DFT results

| formula | space group | theory | result |
|---|---|---|---|
| orthorhombic FeCm3O6 | Cmc21 | r2SCAN+U | distance between the nearest iron and oxygen atoms 1.88 Å; nearest-neighbour distance d(Cm–O) 2.29 Å |
| monoclinic RhPtSb4 | P21/c | r²SCAN | PDOS(EF) of rhodium 4d orbitals per eV per atom of Rh 0.31; PDOS(EF) of platinum 5d orbitals per eV per atom of Pt 0.12; PDOS(EF) of antimony 5s orbitals per eV per atom of Sb 0.028; PDOS(EF) of antimony 5p orbitals per eV per atom of Sb 0.61 |
| hexagonal AuHf4N3 | P63/mmc | r²SCAN | Im ε_inter at ħω = 0.5 eV 98; Im ε_inter at ħω = 0.75 eV 70; Im ε_inter at ħω = 1 eV 54; Im ε_inter at ħω = 1.25 eV 28; Im ε_inter at ħω = 1.5 eV 26; Im ε_inter at ħω = 2 eV 14 |
| orthorhombic ScPtCu | Cmcm | r²SCAN | Cu NQCC (absolute value) 7.58 MHz; maximum copper nuclear quadrupole resonance (NQR) frequency 3.81 MHz |
| tetragonal MgPd14Sb | P4/mmm | r²SCAN | ħω_p (intraband, unscreened) 3.89 eV; lowest unscreened intraband plasma energy over electric-field directions 3.57 eV; −ε′/ε″ (633 nm) 0.61; solar absorptance at zero transmittance 31 %; T_vis of a 10 nm film 24 %; hyperbolic bandwidth 0.00 eV |
| monoclinic RbWOBr4 | C2/m | r2SCAN+U+rVV10 | mdh* 5.5 m₀; Nv at 300 K 3.2e+20 per cm³; VB1–VB2 splitting in the spin channel of the VBM 0.29 eV |
| hexagonal Mg2Ni3Sn | P63/mmc | r²SCAN | plasma energy 3.43 eV; RMS Fermi velocity 3.88 ×10⁵ m/s; interconnect figure of merit ρλ 18.2 ×10⁻¹⁶ Ω m²; ħω_p,min 3.07 eV; maximum plasma frequency 4.05 eV; electrical resistivity times electron mean free path (ρ·λ) for transport along the best axis 13.5 ×10⁻¹⁶ Ω m² |
| monoclinic CaNb2F12 | C2 | r2SCAN+rVV10 | principal EFG component Vzz at the Ca site -1.60 ×10²¹ V/m²; Ca quadrupolar asymmetry parameter ηQ 0.12; Ca NQCC (absolute value) 1.58 MHz; maximum calcium nuclear quadrupole resonance (NQR) frequency 0.337 MHz; principal EFG component Vzz at the Nb site 2.94 ×10²¹ V/m²; Nb quadrupolar asymmetry parameter ηQ 0.25 |